DFT results

Q: What does LDA give for Cr substituting for W (site 1 of 2) in W2VSnS8 (Cm) (1 in 4)?
A: The average DOS within approximately ±0.4 eV of the Fermi level is 0.473 states/eV per atom, the total spin magnetic moment of the cell is 0.006 μB and the largest atomic spin magnetic moment is 1.108 μB.

Q: What does MS-PBEl give for a neutral Fe antisite on the Co site in TiFeCoGa (F-43m) (periodic cell with 32 atoms)?
A: The average DOS within approximately ±0.4 eV of the Fermi level is 0.339 states/eV per atom.

Q: What does GGA-PBEsol give for CaScCu$_2$Ge$_2$ (P-3m1)?
A: The average DOS within approximately ±0.4 eV of the Fermi level is 0.367 states/eV per atom.

Task: estimate the optB88-vdW result for Sc substituting for Ti (site 1 of 3) in Ti5Ge (C2/m) (1 in 30).
Answer: average DOS within approximately ±0.4 eV of the Fermi level 1.269 states/eV per atom

Q: What does r2SCAN+rVV10 give for a neutral Au-on-Pt antisite in PtAu4 (I4/m) (30-atom cell)?
A: The average DOS within approximately ±0.4 eV of the Fermi level is 0.308 states/eV per atom.

Task: estimate the HISS result for ZrFe$_4$Au (F-43m) (remark: doubtful: the cells may be in different spin or electronic states, so their differences needn't come from the stated change).
Answer: average DOS within approximately ±0.4 eV of the Fermi level 0.397 states/eV per atom, spin polarization near E$_F$ -6.34 % and largest atomic spin magnetic moment 3.125 μB

Task: estimate the r2SCAN+SOC result for Nb$_2$Mo$_4$IrAl (Pm).
Answer: average DOS within approximately ±0.4 eV of the Fermi level 0.924 states/eV per atom

Task: estimate the MS-PBEl result for a substitutional Ag impurity at the Pt site (site 1 of 2) in Ti$_6$Pt$_7$Al$_{16}$ (Fm-3m) (1 out of 7).
Answer: average DOS within approximately ±0.4 eV of the Fermi level 0.335 states/eV per atom